First-principles data

Within r²SCAN, Sb substituting for Sn (site 2 of 3) in Ba2Rh3IrSn4 in P-4m2 (1 in 16) is found to have a D(E) averaged from about 0.4 eV below to about 0.4 eV above E_F of 0.592 states/eV per atom.
Within BEEF-vdW, tetragonal CaRu2BSnSi in P4mm, #99 is found to have a D(E) averaged from about 0.4 eV below to about 0.4 eV above E_F of 0.319 states/eV per atom.
Within HSE06, an As substitutional on Ge (9-fold site) in orthorhombic Y5Ge3 in Fmmm, #69 (1 out of 12) is found to have a D(E) averaged from about 0.4 eV below to about 0.4 eV above E_F of 0.729 states/eV per atom.
An Ag substitutional on Pd (next to 4 Hf and 8 Pd) in tetragonal AlPd6Hf in P4/mmm, #123 (1 out of 24) was studied in r²SCAN (remark: doubtful), where its D(E) averaged from about 0.4 eV below to about 0.4 eV above E_F equals 0.348 states/eV per atom.
Within rVV10, the neutral O self-interstitial in tetragonal Bi4BaO6Br2 in I4/mmm, #139 (26 atoms per supercell) is found to have a D(E) averaged from about 0.4 eV below to about 0.4 eV above E_F of 0.190 states/eV per atom.
A neutral Co-site vacancy in rhombohedral CoRu3Sc2 in R-3m, #166 (24 atoms per supercell) was studied in HSE06, where its D(E) averaged from about 0.4 eV below to about 0.4 eV above E_F equals 0.504 states/eV per atom, its spin polarization near E_F equals -21.05 %, its net spin magnetisation per cell equals 1.226 μB and its largest local spin magnetic moment μ_spin equals 2.028 μB.
A neutral C vacancy (site 3 of 3) in Ti2Hf3C3N2 in R3m (40-atom cell) was studied in r2SCAN+SOC, where its D(E) averaged from about 0.4 eV below to about 0.4 eV above E_F equals 0.271 states/eV per atom.
Si substituting for Al in Sr2PdZnAl6 in R-3 (1 in 24) was studied in HSE12s, where its D(E) averaged from about 0.4 eV below to about 0.4 eV above E_F equals 0.257 states/eV per atom.
Within PBEsol, hexagonal In3ZnAg3 in P63/mmc, #194 is found to have a D(E) averaged from about 0.4 eV below to about 0.4 eV above E_F of 0.345 states/eV per atom.
A Mo substitutional on W (site 1 of 3) in monoclinic W3NbSe6Te2 in Pm, #6 (1 out of 6) was studied in optB88-vdW, where its D(E) averaged from about 0.4 eV below to about 0.4 eV above E_F equals 0.310 states/eV per atom.
MnPd2Au3Ni6 in Pmm2 was studied in BEEF-vdW, where its D(E) averaged from about 0.4 eV below to about 0.4 eV above E_F equals 1.348 states/eV per atom, its spin polarization near E_F equals -42.83 % and its largest local spin magnetic moment μ_spin equals 3.430 μB.
Within r2SCAN+D3(BJ)-ATM, monoclinic SnIrSe4 in C2/m, #12 is found to have a D(E) averaged from about 0.4 eV below to about 0.4 eV above E_F of 0.585 states/eV per atom.
tetragonal Bi7Hf4Sb in I-42m, #121 was studied in PBEsol (remark: doubtful), where its D(E) averaged from about 0.4 eV below to about 0.4 eV above E_F equals 0.365 states/eV per atom.
A neutral Mg-site vacancy (next to 3 Ge, 1 Ir, 4 Mg and 3 Pd) in hexagonal PdIrMg4Ge2 in P-6m2, #187 (32 atoms per supercell) was studied in HSE06, where its D(E) averaged from about 0.4 eV below to about 0.4 eV above E_F equals 0.194 states/eV per atom.
A neutral Pd-site vacancy in tetragonal In7Pd2Ca in I4/mmm, #139 (30 atoms per supercell) was studied in r²SCAN, where its D(E) averaged from about 0.4 eV below to about 0.4 eV above E_F equals 0.372 states/eV per atom.
Within HSE12, a Ni substitutional on Pt (site 1 of 2) in D0c AlPt3 (1 out of 24) is found to have a D(E) averaged from about 0.4 eV below to about 0.4 eV above E_F of 0.384 states/eV per atom.
A neutral Ge vacancy (site 5 of 7) in SnGe7 in Imm2 (32-atom cell) was studied in LDA, where its D(E) averaged from about 0.4 eV below to about 0.4 eV above E_F equals 0.197 states/eV per atom.
rhombohedral ordered Ta0.25Nb0.75S2 in R-3m, #166 was studied in r2SCAN+D3(BJ), where its D(E) averaged from about 0.4 eV below to about 0.4 eV above E_F equals 0.502 states/eV per atom and its TaS2–NbS2 mixing energy (R-3m endmembers as reference) equals -2.421 meV/atom.
Within HSE06, F substituting for C (site 2 of 2) in Ti4C3S in P63/mmc (5.56% F) is found to have a D(E) averaged from about 0.4 eV below to about 0.4 eV above E_F of 0.252 states/eV per atom.
tetragonal Al3Ag5 in I4mm, #107 was studied in HSE06, where its D(E) averaged from about 0.4 eV below to about 0.4 eV above E_F equals 0.209 states/eV per atom.
monoclinic Ga2In4As3Sb3 in Pm, #6 was studied in GAM, where its D(E) averaged from about 0.4 eV below to about 0.4 eV above E_F equals 0.068 states/eV per atom.
Neutral interstitial O in orthorhombic Nb3TaZr4N8 in Amm2, #38 (32 atoms per supercell) was studied in r²SCAN, where its D(E) averaged from about 0.4 eV below to about 0.4 eV above E_F equals 0.337 states/eV per atom.
A Zn substitutional on Cu (next to 2 Co, 6 Cu and 4 Ni) in monoclinic Cu2NiCo in P2/m, #10 (doped with 25% zinc) was studied in r²SCAN, where its D(E) averaged from about 0.4 eV below to about 0.4 eV above E_F equals 0.588 states/eV per atom, its spin polarization near E_F equals -50.44 %, its net spin magnetisation per cell equals 4.619 μB and its largest local spin magnetic moment μ_spin equals 2.018 μB.
A neutral Ga-site vacancy in tetragonal GaAu2BaSi in P4/nmm, #129 (30 atoms per supercell) was studied in PBEsol, where its D(E) averaged from about 0.4 eV below to about 0.4 eV above E_F equals 0.535 states/eV per atom.